Calculated properties

r²SCAN+rVV10 with HSE06 band edges run on cubic Si(100) with a rhombohedral Sr3P2O8(0001) overlayer finished: valence offset (film less substrate) = -3.23 eV, conduction offset (film less substrate) = 3.19 eV
r²SCAN+rVV10 with HSE06 band edges run on trigonal SiO2(10-10) with a tetragonal MgF2(110) overlayer, coincidence cell 2 finished: valence offset (film less substrate) = -1.99 eV, conduction offset (film less substrate) = -0.227 eV
r²SCAN+rVV10 with HSE06 band edges run on tetragonal Cu2CdSnS4(001) with a cubic SrTiO3(100) overlayer finished: valence offset (film less substrate) = -1.46 eV, conduction offset (film less substrate) = 0.810 eV
r²SCAN+rVV10 with HSE06 band edges run on hexagonal MgTe(10-10) with a cubic KCl(100) overlayer finished: valence offset (film less substrate) = -2.90 eV, conduction offset (film less substrate) = 0.576 eV
r²SCAN+rVV10 with HSE06 band edges run on cubic BaSnO3(100) with a cubic Rb2Te(110) overlayer, coincidence cell 2 finished: valence offset (film less substrate) = 1.80 eV, conduction offset (film less substrate) = 1.74 eV
r²SCAN+rVV10 with HSE06 band edges run on hexagonal MoSe2(0001) with a cubic MgRh2O4(111) overlayer finished: valence offset (film less substrate) = -0.556 eV, conduction offset (film less substrate) = 1.16 eV
r²SCAN+rVV10 with HSE06 band edges run on F-43m YNiSb(110) on F-43m ZnTe(110) finished: valence offset (film less substrate) = 1.32 eV, conduction offset (film less substrate) = -0.312 eV
r²SCAN+rVV10 with HSE06 band edges run on orthorhombic La4O4Se3(100) with a rock-salt MgO(100) overlayer finished: valence offset (film less substrate) = -1.62 eV, conduction offset (film less substrate) = 2.84 eV
r²SCAN+rVV10 with HSE06 band edges run on tetragonal CuInSe2(101) with a hexagonal AgCoO2(10-12) overlayer finished: valence offset (film less substrate) = -1.16 eV, conduction offset (film less substrate) = 0.898 eV
r²SCAN+rVV10 with HSE06 band edges run on cubic PbSe(110) with a tetragonal Ga2AsP(112) [zincblende (110)] overlayer finished: valence offset (film less substrate) = -0.0625 eV, conduction offset (film less substrate) = 1.39 eV
r²SCAN+rVV10 with HSE06 band edges run on F-43m AlAs(110) on Pnma Sb2S3(100) finished: valence offset (film less substrate) = 0.892 eV, conduction offset (film less substrate) = 1.09 eV
r²SCAN+rVV10 with HSE06 band edges run on cubic SiC2N4(100) with a cubic BAs(100) overlayer, coincidence cell 2 finished: valence offset (film less substrate) = 2.14 eV, conduction offset (film less substrate) = -1.67 eV